Simulation summary

At the HISS level, GdPt3Ge in P4mm, tetragonal (on the lattice of ScPt3Ge) shows a computed band gap E_g of 0.0 eV.
According to revM06, S in P2_1/c, monoclinic (+2% biaxial strain in the (010) plane) has a computed band gap E_g of 5.0 eV. As measured, unstrained S (Fddd) has a band gap of 2.5 eV.